PET-MAD-S 1.6 (machine-learned potential) gives Zn2Cu2Ca [I4/mmm, No. 139] a ΔHf of -0.2 eV/atom.
PET-OMAD-S+D3(BJ) (machine-learned potential) predicts that Ga2Li2SeSTe2 [P1, No. 1] has a ΔHf of -0.8 eV/atom.
DFT-LDA predicts that ZnCdP4 [Pc] (remark: doubtful: it includes the strain energy of another functional's geometry) has a ΔHf of -0.2 eV/atom.
PET-OMat-S (machine-learned potential) gives ZrTi2Pt3GeSi2 [Cm] a ΔHf of -1.0 eV/atom.
DFT-LDA gives RuLa2Ba [R3m, No. 160] a ΔHf of -0.1 eV/atom.
DFT-LDA predicts that Pt2Zr2GeC [R3m, No. 160] (remark: doubtful: it includes the strain energy of another functional's geometry) has a ΔHf of -0.2 eV/atom.
TM gives MgYCu2 [Fm-3m] a ΔHf of -0.1 eV/atom.
AM05 gives SnCs2Se3 [Cmcm, No. 63] a ΔHf of -1.0 eV/atom.
SCAN+rVV10 predicts that Zn4CaO5 [C2/m, No. 12] (remark: doubtful: it includes the strain energy of another functional's geometry) has a ΔHf of -1.9 eV/atom.
DFT (PBEsol) predicts that Ac4N2O2BrCl [Cm, No. 8] has a ΔHf of -2.4 eV/atom.
DFT (PBEsol) gives MgGeSe2 [P-3m1, No. 164] a ΔHf of -0.7 eV/atom.
r2SCAN meta-GGA gives ScKO2 [P63/mmc, No. 194] a ΔHf of -3.0 eV/atom.